RbLiCd2Bi2 (P-3m1), temperature: 300, doping: 20; a constant relaxation time in PBEsol with spin-orbit coupling; S (n-type, 10²⁰ cm⁻³, 300 K, constant τ) -56 μV K⁻¹; CRTA Seebeck coefficient α at a p-type carrier density of 10²⁰ cm⁻³ and 300 K 151 μV K⁻¹
KCdAs (P4/nmm), temperature: 300, doping: 20; a constant relaxation time in r2SCAN with spin-orbit coupling; S (n-type, 10²⁰ cm⁻³, 300 K, constant τ) -51 μV K⁻¹; CRTA Seebeck coefficient α at a p-type carrier density of 10²⁰ cm⁻³ and 300 K 143 μV K⁻¹
rhombohedral Bi<sub>2</sub>Sb<sub>2</sub>Se<sub>3</sub> (R-3m, #166), temperature: 300, doping: 20; a constant relaxation time in r2SCAN with spin-orbit coupling; S (n-type, 10²⁰ cm⁻³, 300 K, constant τ) -132 μV K⁻¹; CRTA Seebeck coefficient α at a p-type carrier density of 10²⁰ cm⁻³ and 300 K 105 μV K⁻¹
rock-salt LaP (Fm-3m, #225), temperature: 300, doping: 20; a constant relaxation time in PBEsol with spin-orbit coupling; S (n-type, 10²⁰ cm⁻³, 300 K, constant τ) -39 μV K⁻¹; CRTA Seebeck coefficient α at a p-type carrier density of 10²⁰ cm⁻³ and 300 K -4 μV K⁻¹
tetragonal ordered PtSe<sub>0.5</sub>S<sub>0.5</sub> (P-4m2, #115), temperature: 300, doping: 20; a constant relaxation time in r2SCAN with spin-orbit coupling; S (n-type, 10²⁰ cm⁻³, 300 K, constant τ) -117 μV K⁻¹; CRTA Seebeck coefficient α at a p-type carrier density of 10²⁰ cm⁻³ and 300 K 195 μV K⁻¹
Bi2SCl (R-3m), temperature: 300, doping: 20; a constant relaxation time in r2SCAN with spin-orbit coupling; S (n-type, 10²⁰ cm⁻³, 300 K, constant τ) -64 μV K⁻¹; CRTA Seebeck coefficient α at a p-type carrier density of 10²⁰ cm⁻³ and 300 K 93 μV K⁻¹
MgZrNi2Bi2 (I-42d), temperature: 300, doping: 20; a constant relaxation time in r2SCAN with spin-orbit coupling; S (n-type, 10²⁰ cm⁻³, 300 K, constant τ) -209 μV K⁻¹; CRTA Seebeck coefficient α at a p-type carrier density of 10²⁰ cm⁻³ and 300 K 91 μV K⁻¹
monoclinic ordered Sn<sub>0.5</sub>Ge<sub>0.5</sub>I<sub>2</sub> (P2<sub>1</sub>, #4), temperature: 300, doping: 20; a constant relaxation time in r2SCAN; S (n-type, 10²⁰ cm⁻³, 300 K, constant τ) -214 μV K⁻¹; CRTA Seebeck coefficient α at a p-type carrier density of 10²⁰ cm⁻³ and 300 K 154 μV K⁻¹